First-principles data

According to LAK, CoPd3Si8 in Pmmm (remark: doubtful: it includes the strain energy of another functional's geometry) has a formation energy of 0.00 eV/atom. According to HSE06@PBE, the (100) surface of LiGaS2 in Pna21 (9.8 Å film) has an electron affinity of 3.21 eV. According to r²SCAN+rVV10, a neutral Si vacancy (site 2 of 2) in Pd6GeSi2 in P3 (27-atom cell) has a density of states within about 0.4 eV of the Fermi level of 0.333 states/eV per atom. At the RPBE level, the point defect Hg_Na in NaLi3H4 in Pm-3m (1 in 8) (remark: doubtful: a missing or small moment may come from starting with too little spin, or none) shows a net spin moment of the cell of 0.000 μB and a largest spin moment on one atom of 0.000 μB. According to HSE03, a vanadium substitutional on Si (site 1 of 2) in MgZnSi2O6 in R3 (25% V) has a calculated gap between filled and empty levels of 2.690 eV, a net spin moment of the cell of 1 μB and a largest spin moment on one atom of 0.791 μB. According to SevenNet-l3i5 (machine-learned potential), Ir3Ni2 in C2/m has a formation energy of 0.03 eV/atom. According to r2SCAN, InGa2AlS6 in R3 has a volume of 18.9 Å³/atom. According to PBE+D4, an atomically thin sheet of In2TeSe in R3m (3 layers) has a calculated smallest direct gap of 0.629 eV. According to r2SCAN, the neutral point defect Ga_i in GaAl5N6 in Cm (36-atom cell, from the pure elements) has a formation energy of 10.29 eV. At the PBE+rVV10L level, the (100) surface of D022 VPd3 in I4/mmm (7.6 Å film) shows a work function of 4.83 eV. At the vdW-DF-cx level, the point defect Mg_Si (next to 4 Si) in Ge2Si5C in I-4 (1 in 20) (remark: doubtful: a missing or small moment may come from starting with too little spin, or none) shows a net spin moment of the cell of 0.000 μB and a largest spin moment on one atom of 0.000 μB. According to r²SCAN+rVV10, the neutral point defect Se_i in Pt2Se3Te in P-3m1 (36-atom cell) has a density of states within about 0.4 eV of the Fermi level of 0.279 states/eV per atom. According to PBEsol, Ti4Fe5CoGa2 in Amm2 (remark: doubtful) has a net magnetic moment of 0.58 μB/atom. At the optB88-vdW level, WC-type NbN in P-6m2 shows a density of states within about 0.2 eV of the Fermi level of 0.114 states/eV per atom. According to PBEsol, the (001) surface of CoPdGeSi in P21 (9.4 Å film) has a density of states within about 0.2 eV of the Fermi level of 0.608 states/eV per atom. At the WC level, sphalerite-type CdSe shows a longitudinal speed of sound in a polycrystal of 3.635 km/s, a transverse speed of sound in a polycrystal of 1.618 km/s and an elastic Debye temperature of 178.2 K. In the lab, CdSe (P63mc) shows a longitudinal speed of sound of 3.57 km/s (single crystal, low temperature, resonant Brillouin scattering), a transverse speed of sound of 1.54 km/s (single crystal, 300 K, piezoelectrically active shear mode) and a Debye temperature of 180 K. At the PBE+D3(BJ) level, the point defect As_S (6-fold site) in Sb2S3 in R-3m (under -0.5% of biaxial strain in the (0001) plane, 1 in 21) shows a calculated widest gap near the Fermi level of 0.283 eV and a calculated gap between filled and empty levels of 0.000 eV. In the lab, undoped Sb2S3 (stibnite, Pnma) shows a band gap of 1.72 eV. At the PBE level, the (010) surface of Pb3Se2Te in C2/m (20.2 Å film) shows an electron affinity of 4.24 eV. According to r2SCAN, Sn2PbSiGe4 in Pm has a mean distance from Si to its 4 nearest neighbours of 2.590 Å and a mean distance from Pb to its 4 nearest neighbours of 2.675 Å. At the PBE level, the neutral point defect Ti_Si in Ti3Co3GeSi2 in P31m (27-atom cell) shows a density of states within about 0.4 eV of the Fermi level of 0.719 states/eV per atom. At the LDA level, CuPt-ordered Ga2PAs in R3m shows a formation energy of -0.36 eV/atom. At the PBE+D2 level, the point defect S_As in Cd2AsCl in R3m (under +2.4% of biaxial strain in the (0001) plane (on the ordered crystal's own axes), 25% S) shows a calculated gap between filled and empty levels of 0.000 eV. According to r2SCAN, the (001) face of PaC2 in I4/mmm (12.2 Å film) has a surface energy of 1.69 J/m2. At the PBEsol level, the (11-20) face of SrCaCu2Sb2 in P-3m1 (9.0 Å film) (remark: doubtful: it includes the strain energy of another functional's geometry) shows a surface energy of 0.87 J/m2.